First-principles data

Bi1 S3 Sc1 (space group P21/m) by r2SCAN meta-GGA -> formation energy -1.31 eV/atom
orthorhombic beryllium silicon nitride, substitutional ruthenium impurity at the silicon site (RuSi), 1 out of 16 by HISS -> calculated widest gap near the Fermi level 3.719 eV, calculated gap between filled and empty levels 3.719 eV
Ga1 In5 Se5 Te1, neutral indium monovacancy (VIn) (site 3 of 5) in a sheet, 36-atom simulation cell by HSE06 hybrid DFT -> calculated widest gap near the Fermi level 1.566 eV, calculated gap between filled and empty levels 0.000 eV
Al1 Au6 Pd2 (100) (space group C2/m), 14.1-Å-thick slab by r2SCAN meta-GGA -> mean distance to the nearest neighbour 2.679 Å, distance between the film's outermost nuclei 12.83 Å, shortest distance between two atoms 2.511 Å